First-principles data

With rev-vdW-DF2, we obtain for the band of the twist of CH2 bonded to C and Si (mixed with the rock of CH3 bonded to C; the higher in wavenumber of 2 such; one mode per cell) at the reacting site after the step O-H* + O-Si(nPr)Cl2* → (O)2Si(nPr)Cl* + HCl (earlier: Si(nPr)Cl3 binds at O-H and loses Cl as HCl) on amorphous SiO2 with 4.1 OH per nm² (1.5 nm² cell) (remark: such values missed their lab check in r2SCAN+rVV10; one small patch, and a learned potential made the glass; the product may have lower forms) a harmonic wavenumber of 1202 cm-1.